r2SCAN gives tetragonal Pa3Si in #139 (remark: with spin-orbit coupling) an energy above competing phases of 54 meV/atom.

r2SCAN+rVV10 predicts that rhombohedral NaSiB3 in #166 has an energy above competing phases of -59 meV/atom.